| crystal | symmetry | case | functional | remark | result | experiment |
|---|---|---|---|---|---|---|
| 3R-molybdenum diselenide | - | free-standing 2D crystal, 3 layers | PBE+D3(BJ) | doubtful | CBM depth below vacuum 3.9 eV | - |
| cubic rhenium trioxide | - | W-on-Re substitution (W_{Re}), 1 in 8 | r²SCAN | doubtful | ΔE_sub -2.2 eV | - |
| NiAl₃ (nickel trialuminide) | C2/m, no. 12 | - | GGA-PBE | - | lattice parameter along the a axis 4.947 Å; cell length b 2.865 Å; c-axis length 8.386 Å; mass density 3.980 g/cm³; average nearest-neighbor distance 2.554 Å; average distance from Al to its 3 nearest neighbors 2.583 Å | NiAl3 (Pnma): density = 4 g/cm³ |
| FeB-type titanium monosilicide (100) | Pnma, no. 62 | 12.9 Å film | GGA-PBE | - | electron work function 2.6 eV | - |
| Cu3AsSe4 | I-42m | Mn substituting for Cu (site 1 of 2), 1 in 12 | WC | - | mean density of states in a window of roughly ±0.4 eV centred on EF 0.415 states/eV per atom; spin polarization near the Fermi level 3.86 %; cell spin magnetic moment 3.35 Bohr magnetons; largest on-site spin moment 3.792 Bohr magnetons | - |
| Nb₂W₃Mo₂ (100) | C2/m, no. 12 | 9.9 Å film | GGA-PBE | - | mean density of states in a window of roughly ±0.2 eV centred on EF 0.750 states/eV per atom | - |
| Fe₃Sn (0001) | P6₃/mmc, no. 194 | 4.3 Å film | GGA-PBEsol | - | mean density of states in a window of roughly ±0.2 eV centred on EF 1.116 states/eV per atom; spin polarization near the Fermi level -68.70 %; largest on-site spin moment 2.433 Bohr magnetons | - |
| α-lithium aluminum oxide (11-20) | - | 4.2 Å film | GGA-PBE | - | CBM depth below vacuum 2.7 eV | - |
| V₂CO₂ | I-4m2, no. 119 | - | PBE+D3(BJ) | - | mean density of states in a window of roughly ±0.2 eV centred on EF 0.768 states/eV per atom; spin polarization near the Fermi level 48.55 %; largest on-site spin moment 0.430 Bohr magnetons | - |
| Ni₂Cu₃ (110) | I4/mmm, no. 139 | 5.3 Å film | MACE-MPA-0 (machine-learned potential) | - | surface energy per unit area 1.7 J m⁻² | - |
| CoNiGeSi₃ | - | slab model of the (11-20) surface, about 8 Å thick, with Pt for the outermost Co | LDA | - | electron work function 4.9 eV | - |
| TaMoS₂Se₂ | P3m1, no. 156 | Cl-on-Se substitution (Cl_{Se}) (next to 3 Mo), 1 in 8 | PBE+D3(BJ) | - | mean density of states in a window of roughly ±0.4 eV centred on EF 0.482 states/eV per atom | - |
| Ta₂NbC₃ | P-3m1, no. 164 | neutral C vacancy (V_{C}) (next to 6 Ta), 24-atom cell, from the pure elements | GGA-PBEsol | doubtful: it includes the strain energy of another functional's geometry | E_f 0.8 eV | - |
| NbSiC₂ | P6₃mc, no. 186 | Sc-on-Nb substitution (Sc_{Nb}), 1 in 8 | GGA-PBE | - | mean density of states in a window of roughly ±0.4 eV centred on EF 0.340 states/eV per atom | - |
| LuInTa₂O₈ | P2, no. 3 | - | GGA-PBEsol | - | bulk modulus 162 GPa | - |
| inverse perovskite Ti₃InC | - | Mg-on-In substitution (Mg_{In}), 12.5% Mg | GGA-PBEsol | - | lattice parameter along the a axis 4.202 Å; doped-site bond distance d_avg, averaged over the 12 nearest neighbours 2.983 Å; change in average atomic volume 0.129 % | - |